First-principles data

When Ge<sub>4</sub>Si<sub>3</sub>C (Cm) is calculated with LDA, the N(E) within ~0.2 eV of E<sub>F</sub> is 0.123 states/eV per atom.
When NiAs-type NiTe (P6<sub>3</sub>/mmc) is calculated with LDA, the N(E) within ~0.2 eV of E<sub>F</sub> is 0.572 states/eV per atom.
We ran PBEsol on the (100) surface of Ir<sub>3</sub>Ni<sub>2</sub> (C2/m) (film 3.8 angstroms in thickness) and found that its N(E) within ~0.2 eV of E<sub>F</sub> is 1.804 states/eV per atom.
We ran PBE on TiMo<sub>2</sub> (Fmmm) and found that its N(E) within ~0.2 eV of E<sub>F</sub> is 1.063 states/eV per atom and its mean carrier speed at the Fermi energy is 4.490 10⁵ m/s.
When a (0001) slab of Co (with a thickness of about 14 Å) is calculated with WC, the N(E) within ~0.2 eV of E<sub>F</sub> is 0.911 states/eV per atom, the spin polarization near E<sub>F</sub> is -66.41 % and the largest local magnetic moment (spin contribution) is 1.725 Bohr magnetons.
When the (110) surface of B2 RhIn (film 9.0 angstroms in thickness) is calculated with PBEsol, the N(E) within ~0.2 eV of E<sub>F</sub> is 0.503 states/eV per atom.
We ran PBEsol on the (010) surface of CoPtSi<sub>2</sub> (Pmc2<sub>1</sub>) (film 17.7 angstroms in thickness) and found that its N(E) within ~0.2 eV of E<sub>F</sub> is 0.294 states/eV per atom.
When the (110) surface of TiVN2 (P4/mmm) (6.2 Å film) is calculated with LDA, the N(E) within ~0.2 eV of E<sub>F</sub> is 0.659 states/eV per atom, the spin polarization near E<sub>F</sub> is 19.43 % and the largest local magnetic moment (spin contribution) is 0.519 Bohr magnetons.
We ran PBEsol on CaCuP (P6<sub>3</sub>/mmc) and found that its N(E) within ~0.2 eV of E<sub>F</sub> is 0.166 states/eV per atom.
We ran PBE on the (001) surface of Ta<sub>2</sub>VC<sub>3</sub> (Immm) (film 13.7 angstroms in thickness) and found that its N(E) within ~0.2 eV of E<sub>F</sub> is 0.584 states/eV per atom.
We ran WC on the (10-10) surface of HfZr<sub>2</sub>N<sub>3</sub> (P-3m1) (film 5.5 angstroms in thickness) and found that its N(E) within ~0.2 eV of E<sub>F</sub> is 0.481 states/eV per atom.
When the (110) surface of VTaC<sub>2</sub> (P4/mmm) (film 4.4 angstroms in thickness) is calculated with PBE, the N(E) within ~0.2 eV of E<sub>F</sub> is 0.496 states/eV per atom.
We ran revPBE+SOC on the (100) surface of Al3Sn (I4/mmm) (6.4 Å film) and found that its N(E) within ~0.2 eV of E<sub>F</sub> is 0.437 states/eV per atom.
When a (001) slab of NiCu<sub>6</sub> (approximately 8 Å thick, {311} in cubic notation, with silver replacing the outermost copper) is calculated with WC, the N(E) within ~0.2 eV of E<sub>F</sub> is 0.419 states/eV per atom.
When the (100) surface of Ag2NiSn (P4/nmm) (4.2 Å film) is calculated with LDA, the N(E) within ~0.2 eV of E<sub>F</sub> is 0.571 states/eV per atom.
When Zr<sub>2</sub>Ga (I4/mcm) is calculated with LDA, the N(E) within ~0.2 eV of E<sub>F</sub> is 0.934 states/eV per atom.
We ran r2SCAN on the (100) surface of HfVSi (P4/nmm) (film 3.6 angstroms in thickness) and found that its N(E) within ~0.2 eV of E<sub>F</sub> is 1.099 states/eV per atom.
We ran LDA on a (110) slab of Cu (with a thickness of about 8 Å) (remark: doubtful) and found that its N(E) within ~0.2 eV of E<sub>F</sub> is 0.387 states/eV per atom.
We ran PBEsol on Li<sub>3</sub>Ag (P6<sub>3</sub>/mmc) and found that its N(E) within ~0.2 eV of E<sub>F</sub> is 0.363 states/eV per atom.
We ran PW91 on the (010) surface of TaNb (Cmme) (film 7.0 angstroms in thickness) and found that its N(E) within ~0.2 eV of E<sub>F</sub> is 1.429 states/eV per atom.
We ran r2SCAN+D3(BJ) on SrAuSi<sub>3</sub> (I4mm) and found that its N(E) within ~0.2 eV of E<sub>F</sub> is 0.228 states/eV per atom.
When the (110) surface of TiFe (Pm-3m) (film 16.5 angstroms in thickness) is calculated with r2SCAN+rVV10, the N(E) within ~0.2 eV of E<sub>F</sub> is 0.479 states/eV per atom.
When CuAlAsI (R3m) is calculated with PBE+D3(BJ), the N(E) within ~0.2 eV of E<sub>F</sub> is 0.356 states/eV per atom and the mean carrier speed at the Fermi energy is 7.191 10⁵ m/s.
When a (10-10) film of NiCdSn2 (about 7 Å thick (on the ordered crystal's own axes)) is calculated with LDA, the N(E) within ~0.2 eV of E<sub>F</sub> is 0.573 states/eV per atom.